hydroxyl-terminated hexagonal La2O3(0001) with a surface OH density of 10.0 nm⁻², surface O atom (bonded to H and 2 La, and to Al of the adsorbate; donating an H bond to O; 0.2 Å above the adsorbate-free surface's top heavy atom) beside the adsorbed product of the step O-H* + AlMe2Cl → O-AlMeCl* + CH4, adsorption density 0.83 nm⁻² by r²SCAN ΔSCF on r²SCAN+rVV10 geometries (remark: its lab check passed, but had no case like this; one of several forms of this termination; the surface is metastable, as it has a lower form; the substrate's O line converged slowly; the product may have lower forms; a little less sure, as it converged slowly) -> XPS chemical shift of O 1s from the substrate component 3.13 eV, final-state component of the O 1s CLS (referenced to the substrate line) 1.53 eV